{"formula": "orthorhombic MoN (molybdenum mononitride)", "sg": "Pnma", "xc": "HSE12", "density of states within about 0.4 eV of the Fermi energy [states/eV per atom]": 0.244}
{"formula": "rhombohedral Lu2RuNi3", "sg": "R-3m", "xc": "PBEsol+DMFT", "largest local d moment surviving at long times in the paramagnet [Bohr magnetons]": 0.161, "largest unscreened (instantaneous) d-shell local moment [Bohr magnetons]": 1.484, "quasiparticle mass enhancement factor m*/m_b": 1.372}
{"formula": "Mg2SeTe", "sg": "R3m", "xc": "GLLB-SC", "calculated E_g^dir [eV]": 3.662}
{"formula": "tetragonal BaAuZn2Sn", "sg": "I4mm", "xc": "AM05", "formation enthalpy [eV/atom]": -0.43}